Computed values

orthorhombic Y3Ni2Ge3 in Cmcm | DFT (r2SCAN) | reflectance (450 nm) 41 % | reflectance (550 nm) 45 % | reflectance (633 nm) 45 % | reflectance (650 nm) 46 %
tetragonal LaRhAgGa2 in P4/nmm | DFT (r2SCAN) | reflectance (450 nm) 50 % | reflectance (550 nm) 56 % | reflectance (633 nm) 57 % | reflectance (650 nm) 58 %